DFT results

SiO2 (P3121) (α-quartz structure, in biaxial tension in (10-10), equal strains in the plane, free along its normal) was studied in r²SCAN, where its length of the most stretched Si–O bond at 0% biaxial strain equals 1.613 Å, its length of the most stretched Si–O bond at 0.8% biaxial strain equals 1.613 Å, its length of the most stretched Si–O bond at 2% biaxial strain equals 1.615 Å, its length of the most stretched Si–O bond at 4% biaxial strain equals 1.620 Å, its length of the most stretched Si–O bond at 4.5% biaxial strain equals 1.621 Å and its length of the most stretched Si–O bond at 5% biaxial strain equals 1.624 Å.
a parallel bilayer of CdI2-type CaCl2 on InSe in AbbA BcA stacking (sites lettered from the bottom, anions in capitals, strained to a common lattice) was studied in optB86b-vdW (remark: not checked against measurements), where its VBM relative to the vacuum level above equals -5.990 eV and its CBM energy referenced to the top-surface vacuum level equals -4.445 eV.
An In atom (bonded to 6 O; 3.36 Å from the defect) (the lower in coupling of 2 such) at an O vacancy holding two H (charge 0; as two H on metals; the missing O was bonded to 2 Ga and 1 Zn; nearest metals Ga at 1.9 Å, Zn at 2.1 Å, Ga at 2.2 Å, In at 3.4 Å and Ga at 3.7 Å) in low-density a-InGaZnO4 (ρ = 5.24 g/cm³) was studied in HSE06 on r2SCAN geometries (remark: such values missed their lab check, which had only other elements; a learned potential made the glass), where its ¹¹⁵In C_Q equals -288 MHz.
Within DD-PBE0 on HSE06 geometries, the O–In complex (O_i–In_Si) in Si (charge 0, spin 1/2, about Cs symmetry, nucleus: Si with 4 Si at 2.35 to 2.36 Å, 5.82 Å from the atom with the most spin) (remark: the isotropic part lacks core polarization) is found to have a Si-29 contact hyperfine constant of -15.5 MHz and a ²⁹Si anisotropic hyperfine parameter b (with A∥ = a + 2b) of -5.09 MHz.
Within r2SCAN+rVV10//rev-vdW-DF2, HCOOH* dissociation to CHOH* + O* on F/Mo(110) with 7.1 F atoms/nm² (1.12 nm² of surface per periodic cell) (remark: the same calculation in rev-vdW-DF2 missed its lab check on clean surfaces' barriers; the barrier may be too high, as the path starts above the reactants' lowest state; the layer rearranges into a higher form than its reference, and a lower one may exist; any barrier to entering the layer is left out) is found to have a transition-state energy referenced to the vapor-phase reactant of -1.25 eV.
the gas-phase reaction NbEt5 + H2O → NbEt4(OH) + C2H6 was studied in transition-state theory on r2SCAN-D4//PBE0-D3(BJ) (remark: not checked against measurements; the barrier from the reactants' complex may be much higher), where its log10 of the pseudo-first-order rate constant in s⁻¹ at 100 Pa of co-reactant and 200 °C equals 0.8, its log10 of the pseudo-first-order rate constant in s⁻¹ at 100 Pa of co-reactant and 300 °C equals 1.0 and its log10 of the pseudo-first-order rate constant in s⁻¹ at 100 Pa of co-reactant and 400 °C equals 1.2.
CH3NCH(ads) → CH3N(ads) + CH(ads) on Co(0001) was studied in r2SCAN+rVV10//rev-vdW-DF2 (remark: not checked against measurements), where its reaction energy at infinite separation of the adsorbed species equals -0.02 eV.
Within ωB97X-D3(BJ), gaseous OPh (name: phenoxyl radical) is found to have a C–O bond length of 1.245 Å, a minimum bond length d_min(C–C) of 1.369 Å, a bond length r_max(C–C) of 1.451 Å and a C–H bond length of 1.084 Å.
Within GGA-PBEsol, a single Ru adatom on Ge(100)-(2×1), with one H on each dimer atom (including any reaction with the surface) (remark: the same calculation in r2SCAN+rVV10 missed its lab check; it reacts with the surface, and a lower structure may well be missing) is found to have a single-atom adsorption strength relative to the gas-phase atom (higher = more strongly bound) of 5.63 eV.
Within rev-vdW-DF2, GeBr4 in solid form (molecular crystal in the P21/c structure, primitive cell of 4 formula units) (remark: this method missed its lab check on differences between like compounds; melting and decomposition are ignored; this functional's sublimation energies depend on the pseudopotentials) is found to have a log10 of the -50 °C saturation vapor pressure in Pa of -0.6, a log10 of the 0 °C saturation vapor pressure in Pa of 1.9, a log10 of the 25 °C saturation vapor pressure in Pa of 2.9, a log10 of the 50 °C saturation vapor pressure in Pa of 3.7 and an equilibrium sublimation temperature at p = 1 Torr of 278 K.
Within r2SCAN with spin–orbit coupling + Boltzmann transport with a constant mean free path, P2W (Cmc21) (r2SCAN-relaxed structure, a < c < b) (remark: the same calculation in r2SCAN missed its lab check; so anisotropic that a polycrystal's value can lie far from the mean) is found to have an apparent carrier concentration from the magnitude of the mean Hall coefficient at 295 K of 0.971 ×10²² cm⁻³ and a Hall mobility at 295 K normalized to a 1 nm mean free path of 1.54 cm2/V·s.
Within HSE06-D3(BJ) on r2SCAN+rVV10 geometries, one N2 molecule on free-standing monolayer 1H-MoS2 with one Mo vacancy (remark: r2SCAN+rVV10 missed its lab check on the few such cases measured; one such state, which may not be the lowest) is found to have an energy relative to the free gas (chemisorbed) of 2.50 eV.